Simulation summary

WZrLi₂O₆ (#146) by PBEsol, for one domain at 0 K => size of the longitudinal piezoelectric coefficient d along c 5.0 pC/N
NiLi₂SiO₄ (#31) by r2SCAN+U, for one domain at 0 K => size of the longitudinal piezoelectric coefficient d along c 10.7 pC/N
NbCa₃O₆ (#36) by r2SCAN, for one domain at 0 K => size of the longitudinal piezoelectric coefficient d along c 0.3 pC/N
chalcopyrite AlGaAs₂ by r2SCAN+rVV10, for one domain at 0 K => size of the longitudinal piezoelectric coefficient d along c 0.0 pC/N
BaSb₂B₂O₇ (#155) by r2SCAN, for one domain at 0 K => size of the longitudinal piezoelectric coefficient d along c 0.0 pC/N
Cd₃Se₂S (#36) by r2SCAN, for one domain at 0 K => size of the longitudinal piezoelectric coefficient d along c 7.5 pC/N
Mg2Cd3Se5 (I-4m2) by r2SCAN, for one domain at 0 K => size of the longitudinal piezoelectric coefficient d along c 0.0 pC/N
In2AlN3 (Cmc21) by PBEsol, for one domain at 0 K => size of the longitudinal piezoelectric coefficient d along c 7.6 pC/N
ZrLi₂TeO₆ (#146) by r2SCAN, for one domain at 0 K => size of the longitudinal piezoelectric coefficient d along c 0.8 pC/N
MnCd₂Te₃ (#156) by r2SCAN+rVV10, for one domain at 0 K => size of the longitudinal piezoelectric coefficient d along c 3.1 pC/N
CdAlAsSe (R3m) by r2SCAN, for one domain at 0 K => size of the longitudinal piezoelectric coefficient d along c 2.0 pC/N
Mg2TaN3 (Cmc21) by r2SCAN, for one domain at 0 K => size of the longitudinal piezoelectric coefficient d along c 24.5 pC/N
Cd5OS4 (I-4m2) by r2SCAN+rVV10, for one domain at 0 K => size of the longitudinal piezoelectric coefficient d along c 0.0 pC/N
Fe7Ti5O18 (P1) by r2SCAN+U+rVV10, for one domain at 0 K => size of the longitudinal piezoelectric coefficient d along c 1.7 pC/N
Mg₂AsN₃ (#36) by r2SCAN, for one domain at 0 K => size of the longitudinal piezoelectric coefficient d along c 15.5 pC/N
HgMg₃Te₄ (#215) by r2SCAN+rVV10, for one domain at 0 K => size of the longitudinal piezoelectric coefficient d along c 0.0 pC/N
ZnCd₄S₅ (#36) by r2SCAN, for one domain at 0 K => size of the longitudinal piezoelectric coefficient d along c 8.1 pC/N
BeTe (F-43m) by r2SCAN+rVV10, for one domain at 0 K => size of the longitudinal piezoelectric coefficient d along c 0.0 pC/N